- triclinic Ba2CaB2Se2S4 (P-1): HSE06 formation energy -1.44 eV/atom
- trigonal Hf2TaC2N (11-20) surface (P3m1), 9.6 Å thick: HSE06 WF 3.26 eV